First-principles data

crystal	space group	system	method	remark	result
Co4NiSi5	P4/m, tetragonal	-	LDA	-	DOS within ~0.4 eV of E_F 0.598 states/eV per atom; spin polarisation in the vicinity of the Fermi level -4.34 %; largest on-site spin moment 0.143 μ_B
Cu2AlTeSe2	Cmc21	-	mBEEF	doubtful: it includes the strain energy of another functional's geometry	E_f -0.41 eV/atom
Ag2Al2La	I4/mmm, tetragonal	Pb(Ag), 1 in 10	AM05	-	DOS within ~0.4 eV of E_F 0.541 states/eV per atom
tungsten digermanide(100) surface	Pnma, orthorhombic	9.5 Å film	PET-OMat-S (machine-learned potential)	-	surface energy σ 1.51 J/m2
Au3Ba2Ga4In	P-4m2, tetragonal	neutral Ga(Au) (4-fold site), 30-atom cell, from the pure elements	BEEF-vdW	doubtful: it includes the strain energy of another functional's geometry	formation enthalpy 0.20 eV
BaGe2NiZn	F222, orthorhombic	-	r²SCAN	-	Debye temperature from elastic constants 205.8 K
rhombohedral perovskite potassium niobium oxide	-	-	N12	-	theoretical max. energy gap near E_F 2.339 eV; theoretical HOMO-LUMO gap 2.339 eV
Ta5W4Ru	P4/mmm	-	PBEsol	-	K_0 268 GPa
Br4Cu2Zn(101) surface	I-42m, tetragonal	5.0 Å film	PBEsol	-	E_vac − E_CBM 3.39 eV
GeVZr	I4/mmm, tetragonal	-	r²SCAN	-	atomic volume 16.9 Å³ per atom
As2CoLaNi(100) surface	I-4m2, tetragonal	8.1 Å film	PBEsol+DMFT	-	theoretical E_g 0.00 eV
BC3Sc3	P4/mmm, tetragonal	-	PBEsol	-	atomic volume 12.0 Å³ per atom
TiNb5Al2C4	P-3m1	-	SG4	-	DOS within ~0.4 eV of E_F 0.293 states/eV per atom
ordered MoS1.5Te0.5	P2/m, monoclinic	two-dimensional structure, 2 layers	HSE06+D3	-	ionization energy 4.82 eV
Cu5Si2S7	C2	neutral N interstitial, 28-atom cell, from the pure elements	LDA	doubtful: it includes the strain energy of another functional's geometry	formation enthalpy 1.30 eV
O3-type sodium cobalt oxide(11-20) surface	-	7.2 Å film	PET-OMat-S+D3(BJ) (machine-learned potential)	-	surface energy σ 1.56 J/m2